Simulation summary

Crystal & Symmetry & System & Theory & Remark & Result \\
\hline
Ba-doped, O-deficient tetragonal HfO₂ (P42/nmc) with Ba on 3.12% of cation sites and compensating vacancies on 1.56% of O sites & - & film constrained in plane to the (111) net of the polar phase, biaxially strained by +1%, own lowest-energy orientation, alloy modeled by one Hf₃₁BaO₆₃ SQS & r2SCAN+rVV10 & the tetragonal cell is distorted, and is tetragonal only on average & average Bader charge of Ba 1.54 e; average Bader charge of Hf 2.73 e; average Bader charge of O -1.37 e \\
amorphous SiO₂ surface bearing 4.1 OH groups per nm² & - & MoCl5 adsorbed on a full inhibitor layer of dichlorodimethylsilane (bound by SiMe2Cl2 + H* → SiC2H6Cl* + HCl; 2.8 per nm²), less one molecule per cell,, in-plane cell area 1.45 nm², pressure of the gas 10 Pa & transition-state theory on rev-vdW-DF2//r2SCAN+rVV10 & not checked against measurements; one patch of a glass that a learned potential made; the slab has a lower form; with estimated vibrations & log10 of the equilibrium fractional coverage by the intact molecule at 400 °C, ignoring reactions -9.2 \\
c-C(CHCH)CCHCHCHCH/Ru(10-15) & - & - & rev-vdW-DF2 & - & closest C(ads)–Ru(surf) contact 2.05 Å; closest H(ads)–Ru(surf) contact 1.95 Å; longest C-C bond length in the adsorbate 1.47 Å; intramolecular C–H bond length of the adsorbed species 1.16 Å \\
the aqueous cleavage of the B-N bond of B(OH)2-NHSiH3 (a cluster model of SiBN) by water (helped by H3PO4) & - & 3 further explicit waters, etchant at 1 mol/L, associative path & LC-ωPBE-D3(BJ)/SMD//B3LYP-D4 & this method missed its lab check; in ωB97M-V/SMD it lies below a neighboring minimum, so is no barrier from that side & relative Gibbs energy of TS2 (hydrogen transfer, 25 °C, separated reactants as zero) 10.4 kJ mol⁻¹ \\
Sn at the Cu/α-Al₂O₃ coincidence phase boundary, (111) plane of Cu against the Al-terminated (0001) plane of α-Al₂O₃ & - & solute occupying an Cu site 1.4 Å from the interface plane, one per 0.72 nm², surface cells matched 13:4, rotated by 13.9°, Al₂O₃ strained -4.2% and -4.2% & DFT-r2SCAN & not checked against measurements; an idealized interface, with no sites tried inside the Al2O3; the cell's two interfaces act on each other across the thin layer & energy of the segregated solute minus that of the solute on a substitutional site in bulk Cu -0.55 eV \\
wurtzite Zn₀.₆₇Mg₀.₃₃O doped with Sc (4.17% of cation sites), charge-compensated by cation vacancies (2.08% of cation sites) & - & stress-free, Zn₂₉Mg₁₆Sc₂O₄₈ SQS supercell, one configuration, monodomain & DFT (LDA) & the same calculation in r2SCAN+rVV10 missed its lab check & 31 component of the piezoelectric strain tensor d -9.5 pm/V; 15 component of the piezoelectric strain tensor d -10.1 pm/V \\
ordered Hf₀.₅Zr₀.₅O₂ & Pc, monoclinic & interstitial Ge diffusion, an ordered alloy, path: the lowest for long-range travel along one line, charge 0 & DFT-HSE06 & a rival form or path lies close; not checked against measurements & activation volume for migration (positive when the barrier increases with pressure) 3.0 Å³; ∂E_m/∂ε_biax in the (001) plane, tensile strain positive -30 meV/%; dE_m/dε (uniaxial stress ∥ [100], tensile ε > 0) 68 meV/% \\
gaseous AlMe(OCH2CF3) & - & name: methyl(2,2,2-trifluoroethoxo)aluminium & ωB97M-V//ωB97X-D3(BJ) & not checked against measurements & adiabatic electron affinity (AEA) 1.53 eV \\
Si(110) surface with all other sites capped by H & - & band of the twist of SiH2 bonded to Cl and Ge (one mode per cell) at the reacting site after the step SiH2Cl2(g) → SiH2Cl* + Cl* (at two bonded surface atoms (bare Ge and bare Ge)), 1.3 nm² supercell & r2SCAN+rVV10 & not checked against measurements; this method's intensities are noisy on Si and Ge, and weak ones by twofold or more; the product may have lower forms & infrared intensity per cell for polarization perpendicular to the surface 0.4 km/mol \\
dissociation of gaseous As(CF₃)₃ into As(CF₃)₂ and CF₃ & - & - & B2GP-PLYP-D3(BJ)//ωB97X-D3(BJ) & not checked against measurements & energy required to break the bond at T = 0 K 2.52 eV \\
polar orthorhombic (Pca21) Hf0.5Zr0.5O2 with Al on 6.25% of the cation sites and compensating vacancies on 1.56% of the O sites & - & (111) film at -1% biaxial strain, one quasi-random Hf15Zr15Al2O63 cell & r2SCAN+rVV10 & - & effective coordination number around O 3.3; d_mean(O), bond length 2.107 Å \\
gaseous BMe(NMe2) & - & name: (dimethylamido)(methyl)boron & r2SCAN-D4//ωB97X-D3(BJ) & not checked against measurements & first vertical ionization energy 7.11 eV; first adiabatic ionization energy 5.80 eV \\
polar orthorhombic (Pca21) HfO₂ & - & film constrained in plane to the (011) net of the polar phase, biaxially strained by +1%, in its own energetically favored orientation & r2SCAN+rVV10 & - & average Bader charge of Hf 2.73 e; average Bader charge of O -1.37 e \\
the aqueous cleavage of the Si-N bond of Si(NH2)2F-NHSiH3 (a cluster model of silicon nitride) by NH3 & - & 3 further explicit waters, etchant at 1 mol/L, associative path & DLPNO-CCSD(T)/CBS//B3LYP-D4 plus ωB97M-V/SMD solvation & this method missed its lab check & free energy ΔG of the fourth reaction intermediate referenced to infinitely separated reactants (adduct, 25 °C) 75.7 kJ mol⁻¹; ΔG‡ of TS5 measured from the separated reactants (H-transfer step, 25 °C) 78.1 kJ mol⁻¹; relative Gibbs energy of intermediate 5 (adduct, 25 °C, separated reactants = 0) 70.8 kJ mol⁻¹; Gibbs free energy of TS6 (Si-N bond cleavage) relative to the separated reactants at 25 °C 81.5 kJ mol⁻¹; Gibbs free energy of the product complex relative to the separated reactants at 25 °C 8.6 kJ mol⁻¹ \\
HfAs2 & Pnma & r2SCAN structure, axes b < a < c & DFT-r2SCAN & - & Sharvin conductance per unit area through the (111) plane 0.0781 ×10¹⁵ S/m² \\
CH₃CH₂C(O)CCCHCHC(ads) → CH₃CH₂C(C)O(ads) + CCHCHC(ads) on Mo(321) & - & - & r2SCAN+rVV10//rev-vdW-DF2 & not checked against measurements & Δ_rE for separately adsorbed species -0.55 eV \\